First-principles data

formula & symmetry & case & functional & remark & result \\
\hline
intermetallic ScTi$_2$Ru$_3$ & P$\bar{3}$m1 & - & PBE & doubtful: it includes the strain energy of another functional's geometry & formation energy from the elements -0.67 eV atom⁻¹ \\
(11$\bar{2}$0) ordered Cs$_{0.5}$Rb$_{0.5}$H surface & R$\bar{3}$m & film thickness 6.4 Å & MACE-MPA-0 (machine-learned potential) & - & E$_{surf}$ 0.29 J/m^2 \\
TiReSi & P31m & Mo substituting for Re, 1 in 9 & PBEsol & - & electronic density of states near the Fermi level (within about 0.4 eV) 0.348 states/eV per atom \\
BaSrTiSnO$_6$ & I$\bar{4}$ & - & r2SCAN & doubtful & electron effective mass 3.29 m₀ \\
lacunar spinel Mo$_4$GaS$_8$ & F$\bar{4}$3m & substitutional Ru impurity at the Mo site (Ru$_\text{Mo}$), site fraction 1/8 & PBE & - & electronic density of states near the Fermi level (within about 0.4 eV) 0.257 states/eV per atom \\
intermetallic ZnIn$_3$Al$_6$ & P1 & - & PBE & - & theoretical E$_g$ 0.00 eV \\
ordered Ga$_{0.5}$Al$_{0.5}$As$_{0.5}$Sb$_{0.5}$ & P3m1 & - & r2SCAN & - & unit-cell edge length a 4.163 Å; cell parameter along the c axis 6.880 Å; ρ$_{calc}$ 4.718 g/cm³; average nearest-neighbour interatomic distance 2.514 Å; minimum interatomic distance 2.472 Å \\
intermetallic CaBi$_2$ & - & (001) surface slab, t ≈ 9 Å, outermost Ca atoms replaced with Sr & PBEsol & doubtful & electronic density of states near the Fermi level (within about 0.2 eV) 0.444 states/eV per atom \\
HfPtS$_4$ (hafnium platinum sulfide) & P2/m & nanosheet, 2-layer-thick film & LDA & doubtful: the cells may differ in a second way, such as a distortion that only some of them made, so their differences needn't come from the stated change & electron affinity (EA) 5.42 eV \\
Pt$_3$PdGe$_2$Si$_2$ & Pm & - & PBEsol & - & formation energy from the elements -0.61 eV atom⁻¹ \\
Sb$_2$Se$_2$Te & R$\bar{3}$m & nanosheet, 2-layer-thick film & r2SCAN+D4 & - & energy of cleavage 0.27 J/m^2 \\
intermetallic BeTiNi$_2$ & P4/mmm & neutral Ni antisite on the Ti site (Ni$_\text{Ti}$), 32-atom host supercell, chemical potentials taken from the elemental phases & PBEsol & - & E$_{form}$ -0.39 eV \\
intermetallic TaNb$_2$Al$_9$ & Immm & neutral H interstitial (H$_\text{i}$), 36-atom host supercell, chemical potentials taken from the elemental phases & TPSS & doubtful: it includes the strain energy of another functional's geometry & E$_{form}$ 0.67 eV \\
(110) Ti$_2$ZrCN$_2$ surface & I4mm & film thickness 8.7 Å & PBEsol & - & electronic density of states near the Fermi level (within about 0.2 eV) 0.268 states/eV per atom \\
Au$_3$TaS$_2$Te$_2$ & Cmm2 & substitutional Nb impurity at the Ta site (Nb$_\text{Ta}$), -0.8% biaxial strain in the (010) plane (indexed on the ordered cell), 1 in 4 & PET-MAD-S 1.6 (machine-learned potential) & - & substitution energy E$_{sub}$ -0.16 eV \\
(110) fcc Ir surface & - & film thickness 8.1 Å & SevenNet-l3i5 (machine-learned potential) & - & E$_{surf}$ 2.75 J/m^2 \\